compound & case & functional & remark & passivation reaction energy (negative if exothermic) exchanging atoms with orthorhombic S₈, Fermi level at mid-gap of amorphous In₂O₃ [eV] & E_pass for H₂S passivation with H₂ evolution, negative if exothermic, EF = midgap of amorphous In₂O₃ [eV] \\
\hline
V_O + S near the interface of a-HfO₂ on a-In₂O₃ & distance from interface 1 into the amorphous HfO₂: 2.0 Å & HISS & one site in one model; a lower state of another sort isn't counted; a lower structure may be missing; includes a wider rearrangement of the stack; not checked against measurements & -4.06 & -3.56 \\